DFT results

| compound | symmetry | system | measured | theory | remark | electron work function [eV] |
|---|---|---|---|---|---|---|
| Hf<sub>2</sub>CSi | Pmn2<sub>1</sub>, #31 | (100) slab, slab thickness = 4.8 Å | - | DFT (PBEsol) | - | 3.63 |
| Hf<sub>2</sub>S | P6<sub>3</sub>/mmc, #194 | (10-10) slab, slab thickness = 5.9 Å | - | DFT (PBE) | - | 3.96 |
| heideite (FeTi<sub>2</sub>S<sub>4</sub>) | - | (001) slab, slab thickness = 15.8 Å | - | DFT (PBE) | - | 4.54 |
| CsCl-type TiRu | - | (110) slab, slab thickness = 13.1 Å | - | DFT (PBEsol) | - | 4.55 |
| BaMgSi | P4/nmm, #129 | (100) slab, slab thickness = 6.9 Å | - | rev-vdW-DF2 | - | 3.31 |
| fcc Cu | - | (110) slab, slab thickness = 3.8 Å | work function 4.7 eV (fcc, (110) face) | PBE+D3(BJ) | - | 4.49 |
| Pt2CuZn | Fm-3m | (110) surface, 8.5 Å film | - | DFT (PBEsol) | - | 5.18 |
| Cu<sub>3</sub>Al<sub>2</sub> | - | slab cut parallel to the (001) plane, approx. thickness: 8 Å, orientation: {210} (parent cubic basis), substitution: Zn for outermost Al | - | DFT (PBE) | - | 4.19 |
| Si<sub>2</sub>CGe | P3m1, #156 | (11-20) slab, slab thickness = 8.7 Å | - | DFT (PBE) | - | 4.45 |
| Al<sub>2</sub>AsBi | R3m, #160 | (11-20) slab, slab thickness = 6.4 Å | - | DFT (PBEsol) | - | 4.62 |
| rocksalt VC | Fm-3m, #225 | (001) slab, slab thickness = 12.5 Å | VC (Fm-3m): work function 3.85 eV (298 K) | DFT (PBEsol) | - | 4.35 |
| AlGaMgS<sub>4</sub> | R3m, #160 | isolated sheet, 1-layer | - | PBE+D3(BJ) | doubtful | 7.15 |
| PdNiGe<sub>2</sub> | P2<sub>1</sub>/m, #11 | (010) slab, slab thickness = 5.3 Å | - | DFT (PBE) | - | 4.45 |
| Ra | Im-3m, #229 | (110) slab, slab thickness = 17.9 Å | - | r²SCAN+SOC | - | 2.34 |
| MoSi2-type Hf2Cu | I4/mmm | (001) surface, 5.5 Å film | - | r2SCAN meta-GGA | - | 3.84 |
| NiIn4 | Ccce | (110) surface, 8.2 Å film | - | DFT (PBEsol) | - | 4.05 |
| FeSi-type RuSi | P213 | (001) surface, 7.1 Å film | - | DFT (PBE) | - | 4.68 |
| RuPt<sub>4</sub> | - | slab cut parallel to the (001) plane, approx. thickness: 14 Å, orientation: {110} (parent cubic basis), substitution: Ni for outermost Pt | - | DFT (PBEsol) | - | 4.58 |
| SiC | R-3m | (11-20) surface, 4.6 Å film | SiC (phase not stated): work function 3.5 eV (thermionic emission) | DFT-LDA | - | 4.62 |
| Hf<sub>2</sub>Ti<sub>7</sub> | Amm2, #38 | (010) slab, slab thickness = 20.4 Å | - | DFT (PBE) | - | 4.33 |
| ordered Hf<sub>0.5</sub>Zr<sub>0.5</sub>STe | Pm, #6 | isolated sheet, 2 layers thick | - | optB88-vdW | doubtful | 5.09 |
| Cu<sub>2</sub>CdSnO<sub>4</sub> | C2/m, #12 | (010) slab, slab thickness = 4.9 Å | - | DFT (PBEsol) | - | 4.94 |
| SnO | - | In incorporated on the Sn sublattice in a sheet, 5.56% In substitution | - | DFT (PBEsol) | - | 4.76 |
| TiCrN<sub>2</sub> | P4/mmm, #123 | (110) slab, slab thickness = 8.3 Å | - | DFT (PBEsol) | - | 3.42 |